DFT results

* BaIrPtO6 (space group P312), +1% biaxial strain in the (0001) plane: HSE06 mean atomic volume 15.4 Å3/atom
* Sc6AlN7 (space group I4/mmm), at 3 GPa: PET-OMat-S (machine-learned potential) mean atomic volume 11.0 Å3/atom